First-principles data

crystal, space group, case, functional, remark, substitution energy [eV]
HfSnS4, P2/m, "La(Hf) defect, +1.5% biaxial strain in the (100) plane ({0001} of the parent hexagonal lattice), 1 in 4 substituted", DFT-r2SCAN, doubtful: it includes the strain energy of another functional's geometry, 1.16